crystal	space group	theory	result
InAlRuO₆	P-31c, #163	r2SCAN meta-GGA	mean spins with what they induce (Ru) 1.99 μB
Ni₂PdSi₄	R-3m, #166	r2SCAN meta-GGA	permittivity at 633 nm (ε1) 3.8; permittivity at 633 nm (ε2) 16
Nb6C2N	P-3m1	r2SCAN meta-GGA	mean interband ε2 from 800 to 2500 nm 45
NbFeAs	Pnma	r2SCAN meta-GGA	plasma frequency 2.06 eV; rms Fermi velocity 2.11 ×10⁵ m/s; resistivity times mean free path 26.3 ×10⁻¹⁶ Ω m²; lowest plasma frequency 1.57 eV; highest plasma frequency 2.60 eV; resistivity times mean free path along best axis 17.8 ×10⁻¹⁶ Ω m²